Computed values

HSE06 run on calcium diantimonide in Fddd, #70, substitutional Bi on the Sb site (next to 4 Ca and 8 Sb), 1 in 16 (remark: doubtful: the cells may differ in a second way, such as a distortion that only some of them made, so their differences needn't come from the stated change) finished: N(E) within ~0.4 eV of EF = 0.243 states/eV per atom
rSCAN run on ZrTa2WC4 in I-4m2, #119 finished: N(E) within ~0.4 eV of EF = 0.349 states/eV per atom
r²SCAN run on Zr2Ti3VC6 in P4/mmm, #123, substitutional Ta on the Zr site, 1 in 8 finished: lattice parameter along the a axis = 3.148 Å, c-axis length = 13.22 Å, mean dopant–neighbour distance over the 6 closest atoms = 2.198 Å, relative change in volume per atom = -0.844 %
mBEEF run on MgPtPd4 in Cmmm, (100) surface, 7.8 Å film finished: work function = 4.77 eV
HSE06 run on FeAl3Si2 in I4cm, #108, neutral Fe-site vacancy, 24-atom cell, from the pure elements (remark: doubtful: it includes the strain energy of another functional's geometry) finished: formation enthalpy = 1.95 eV
HSE06 run on La2Pd4BiSb3 in P-4m2, #115, substitutional Au on the Pd site (site 2 of 3), 1 in 16 (remark: doubtful: it includes the strain energy of another functional's geometry) finished: energy of substitution = 0.94 eV
HSE06 run on LaAlSe2 in Pmc2_1, #26 finished: V/N = 24.6 Å³/atom
BLYP run on Zn2AlIn2MnS8 in C2/m, #12 finished: N(E) within ~0.4 eV of EF = 0.175 states/eV per atom, spin polarization P close to the Fermi level = 56.51 %, maximum spin magnetic moment on a single atom = 3.665 Bohr magnetons
N12 run on silicon(IV) oxide, thin (10-11)-oriented layer, about 14 Å thick, with Se for the outermost O finished: valence band maximum below the vacuum level = 5.81 eV
MS-PBEl run on NbTi2Se6 in C2/m, #12 (remark: doubtful: it includes the strain energy of another functional's geometry) finished: enthalpy of formation = -1.00 eV per atom
r²SCAN run on Au3SbBi2, thin (100)-oriented layer, about 14 Å thick ({11-20} on the underlying hexagonal axes), with Pb for the outermost Bi finished: work function = 4.03 eV
EAM (force field) run on Co3PdNi6 in P21/m finished: lowest zone-centre optic mode frequency (negative when imaginary) = 92.90 cm^-1
r²SCAN+rVV10 run on filled β-manganese Mo3Co2N, neutral N-site vacancy, 24-atom cell finished: N(E) within ~0.4 eV of EF = 0.863 states/eV per atom, spin polarization P close to the Fermi level = -33.46 %, net μ_spin per cell = 11.79 Bohr magnetons, maximum spin magnetic moment on a single atom = 1.747 Bohr magnetons
MS-B86bl run on indium(II) telluride-II, substitutional Hf on the In site, 1 in 16 (remark: doubtful: it includes the strain energy of another functional's geometry) finished: energy of substitution = -0.66 eV
r²SCAN run on (010) Ag2GeSiS4 surface in Pmn2_1, #31, 12.8 Å film finished: valence band maximum below the vacuum level = 5.62 eV
HSE06+D3 run on GaAlS2Se in Cmc21 finished: hole effective mass (harmonic mean over directions) = 0.885 m₀
optB86b-vdW run on (111) L12 VPd3 surface, 11.1 Å film finished: N(E) within ~0.2 eV of EF = 1.160 states/eV per atom, spin polarization P close to the Fermi level = 61.37 %, maximum spin magnetic moment on a single atom = 1.632 Bohr magnetons
r²SCAN run on (110) AuAsTe surface in Pnma, #62, 8.5 Å film finished: N(E) within ~0.2 eV of EF = 0.419 states/eV per atom
r²SCAN+rVV10 run on CoSb2O3Br2 in P-1, sheet, 2 layers (remark: not the ground state) finished: electron affinity = 4.00 eV
GGA-PBEsol run on beta-cristobalite-type germanium(IV) oxide in I-42d, #122 (remark: doubtful: two programs disagree under PBEsol) finished: index of refraction at 193 nm = 1.581, 193 nm extinction coefficient = 0.707; vs experiment: GeO2 (amorphous): refractive index = 1.607 (at 589 nm)
r²SCAN+SOC run on NbWS3Se, neutral S-on-Se antisite defect in a sheet, 36-atom cell (remark: doubtful) finished: work function = 6.02 eV
HSE06 run on Ta4AlC3 MAX phase, substitutional W on the Ta site (3-fold site), 3.12% W finished: N(E) within ~0.4 eV of EF = 0.271 states/eV per atom
GGA-PBEsol run on TiNbMo in P3m1, #156 finished: N(E) within ~0.2 eV of EF = 1.218 states/eV per atom, Fermi velocity averaged over the Fermi surface = 3.218 10⁵ m/s, modulus of rigidity (Hill average) = 46.53 GPa, VRH-averaged elastic modulus E = 128.8 GPa, C11 = 239.8 GPa, C12 = 172.3 GPa
v2-sregTM run on V6CrGa in Pm-3, #200 finished: N(E) within ~0.4 eV of EF = 1.077 states/eV per atom
GGA-PBEsol run on PtPbAsO6 in P312, #149, neutral O self-interstitial, 27-atom cell finished: N(E) within ~0.4 eV of EF = 0.279 states/eV per atom
HSE06 run on Zr3AlCN in P-3m1, #164 finished: N(E) within ~0.4 eV of EF = 0.309 states/eV per atom
HISS run on ScVO4 in P2/c, (010) surface, 15.6 Å film finished: valence band maximum below the vacuum level = 9.36 eV
GGA-PBEsol run on HfTaC2 in P4/nmm, #129 finished: lowest zone-centre optic mode frequency (negative when imaginary) = 112.5 cm^-1
DD-RSH-CAM run on HfTiSi2O8 in Pm, #6 finished: calculated widest gap in the density of states around EF = 5.038 eV, calculated E_LUMO − E_HOMO = 5.038 eV
GGA-PBEsol run on aluminium arsenide finished: lattice parameter along the a axis = 5.681 Å, calculated density = 3.692 g/cm3, average nearest-neighbor distance ⟨dNN⟩ = 2.460 Å, average distance between As and its 4 nearest neighbours = 2.460 Å; vs experiment: a = 5.66 Å (cubic, single crystal, 300 K), density = 3.76 g/cm³ (zincblende)
GGA-PBEsol run on (11-20) Zr2BTe surface in P6_3/mmc, #194, 9.0 Å film finished: N(E) within ~0.2 eV of EF = 0.487 states/eV per atom
r²SCAN0 run on ZnCd3As4O14 in P1, #1 finished: calculated energy gap = 4.81 eV